Simulation summary

## LaPd3Au2 (space group P6/mmm)
DFT (r2SCAN) results
permittivity at 633 nm (ε1): -1.9
permittivity at 633 nm (ε2): 21

## Cr4(P4O13)(PO4)(P2O7) (space group P-1)
r2SCAN+U results
magnetisation: 0.30 T
spin polarisation at Fermi level: 100 %

## PbHClF2 (space group P21/m)
r2SCAN with spin–orbit coupling results
r2SCAN gap with the coupling: 4.01 eV

## TaSb3S8 (space group R-3m)
r2SCAN+rVV10 results
mean interband ε2 from 800 to 2500 nm: 7.5

## intermetallic HfZrZn2Ga2 (space group P-3m1)
DFT (r2SCAN) results
field gradient Vzz (Ga): 4.31 ×10²¹ V/m²
field gradient's asymmetry (Ga): 0.00
quadrupole coupling size (Ga): 17.8 MHz
highest NQR line (Ga): 8.90 MHz

## PuBr2F4 (space group P-1)
r2SCAN+rVV10 results
nearest neighbours (Pu–F): 2.24 Å
nearest neighbours (Br–Br): 2.28 Å

## Sr3MnSi2O8 (space group P-3m1)
r2SCAN+U results
mean Bader charge (Sr): 1.64 e
mean Bader charge (Mn): 1.57 e
mean Bader charge (Si): 3.30 e
mean Bader charge (O): -1.64 e

## sodium thallium fluoride Na3TlF6 (space group R-3)
DFT (r2SCAN) results
nearest neighbours (Tl–F): 2.17 Å
nearest neighbours (Na–F): 2.23 Å